Simulation summary

Pd on Pt's site beside a vacancy of Se in free-standing monolayer 1T-PtSe2 by r2SCAN+rVV10 (remark: a lower bound, as the guest's own compounds aren't counted; not checked against measurements) → formation energy when neutral (Pt-rich, with Pd from fcc Pd) 1.73 eV, formation energy when neutral (Se-rich, with Pd from fcc Pd) 1.20 eV
Ti adatom, Se side, on free-standing monolayer Janus 2H-WSSe by rev-vdW-DF2 (remark: the same atoms are lower as another defect; not checked against measurements) → formation energy when neutral (from hcp Ti) 3.71 eV
substitutional Ta on the W site next to S vacancy in freestanding 2H-WS2 monolayer by hybrid DFT (HSE06) (remark: a lower bound, as the guest's own compounds aren't counted; not checked against measurements) → formation energy when neutral (W-rich, with Ta from bcc Ta) 1.09 eV, formation energy when neutral (S-rich, with Ta from bcc Ta) -0.28 eV
Ga on Mo's site in free-standing monolayer 2H-MoS2 by r2SCAN+rVV10 (remark: not checked against measurements) → formation energy when neutral (from solid Ga and bcc Mo) 4.75 eV
C on Se's site in free-standing monolayer 2H-MoSe2 by rev-vdW-DF2 (remark: not checked against measurements) → formation energy when neutral (from graphite and solid Se) 3.10 eV
substitutional Os on the Mo site in freestanding 2H-MoTe2 monolayer by hybrid DFT (HSE06) (remark: a hybrid suits the metal reservoir poorly; not checked against measurements) → formation energy when neutral (from hcp Os and bcc Mo) 1.66 eV
Sn_Ga point defect in suspended monolayer GaTe by rev-vdW-DF2 (remark: not checked against measurements) → formation energy when neutral (from α-Sn and solid Ga) 1.11 eV
substitutional Al on the W site in freestanding 2H-WSe2 monolayer by hybrid DFT (HSE06) (remark: a lower bound, as the guest's own compounds aren't counted; not checked against measurements) → formation energy when neutral (W-rich, with Al from fcc Al) 2.59 eV, formation energy when neutral (Se-rich, with Al from fcc Al) 0.65 eV
S-substitutional H in freestanding ML 1T-ZrS2 by r2SCAN+rVV10 (remark: depends on the cell's size; not checked against measurements) → formation energy when neutral (from H2 gas and α-S) 2.50 eV
Al_Ga point defect in suspended monolayer GaS by rev-vdW-DF2 (remark: a lower bound, as the guest's own compounds aren't counted; not checked against measurements) → formation energy when neutral (Ga-rich, with Al from fcc Al) -0.64 eV, formation energy when neutral (S-rich, with Al from fcc Al) -1.92 eV
S on Se's site in free-standing monolayer InSe by r2SCAN+rVV10 (remark: not checked against measurements) → formation energy when neutral (from α-S and solid Se) -0.07 eV
P_B in free-standing monolayer h-BN by rev-vdW-DF2 (remark: depends on the cell's size; not checked against measurements) → formation energy when neutral (from black P and α-B) 2.95 eV
Te_Se in a penta-PdSe2 single layer without substrate by rev-vdW-DF2 (remark: a lower bound, as the guest's own compounds aren't counted; not checked against measurements) → formation energy when neutral (Se-rich, with Te from solid Te) 0.11 eV, formation energy when neutral (Pd-rich, with Te from solid Te) -0.08 eV
Bi on S's site in free-standing monolayer 1T-SnS2 by rev-vdW-DF2 (remark: a lower bound, as the guest's own compounds aren't counted; not checked against measurements) → formation energy when neutral (Sn-rich, with Bi from solid Bi) 1.53 eV, formation energy when neutral (S-rich, with Bi from solid Bi) 2.08 eV
O2 on Se's site in free-standing monolayer 1T-SnSe2 by rev-vdW-DF2 (remark: not checked against measurements) → formation energy when neutral (from O2 gas and solid Se) -2.62 eV
interstitial Pt inside the layer in free-standing monolayer 1T-PtS2 by rev-vdW-DF2 (remark: the same atoms are lower as another defect; not checked against measurements) → formation energy when neutral (from fcc Pt) 2.75 eV, formation energy when neutral (Pt-rich) 2.75 eV, formation energy when neutral (S-rich) 3.74 eV
freestanding β-phase ZrNCl monolayer with one Cl atom replaced by C by r2SCAN+rVV10 (remark: not checked against measurements) → formation energy when neutral (from graphite and Cl2 gas) 7.00 eV
isolated carbon adatom on an unsupported phosphorene monolayer by rev-vdW-DF2 (remark: the same atoms are lower as another defect; not checked against measurements) → formation energy when neutral (from graphite) 2.96 eV
adatom of H on the Se face on free-standing monolayer MoSSe (Janus 2H) by r2SCAN+rVV10 (remark: the same atoms are lower as another defect; not checked against measurements) → formation energy when neutral (from H2 gas) 1.77 eV
Sn_ad on free-standing ML SnO by hybrid DFT (HSE06) (remark: not checked against measurements) → formation energy when neutral (from α-Sn) 1.77 eV, formation energy when neutral (Sn-rich) 1.77 eV, formation energy when neutral (O-rich) 4.12 eV
S_Se point defect in suspended monolayer GaSe by rev-vdW-DF2 (remark: a lower bound, as the guest's own compounds aren't counted; not checked against measurements) → formation energy when neutral (Ga-rich, with S from α-S) -1.26 eV, formation energy when neutral (Se-rich, with S from α-S) -0.20 eV
W on Zr's site in free-standing monolayer 1T-ZrSe2 by rev-vdW-DF2 (remark: a lower bound, as the guest's own compounds aren't counted; not checked against measurements) → formation energy when neutral (Zr-rich, with W from bcc W) 4.08 eV, formation energy when neutral (Se-rich, with W from bcc W) 0.18 eV
substitutional Mo on the W site in freestanding 2H-WTe2 monolayer by r2SCAN+rVV10 (remark: not checked against measurements) → formation energy when neutral (from bcc Mo and bcc W) -0.68 eV
Sb_Ge in a puckered GeS single layer without substrate by hybrid DFT (HSE06) (remark: a lower bound, as the guest's own compounds aren't counted; not checked against measurements) → formation energy when neutral (Ge-rich, with Sb from solid Sb) 1.15 eV, formation energy when neutral (S-rich, with Sb from solid Sb) 0.71 eV
Mn on Hf's site in free-standing monolayer 1T-HfS2 by r2SCAN+rVV10 (remark: not checked against measurements) → formation energy when neutral (from α-Mn and hcp Hf) 3.45 eV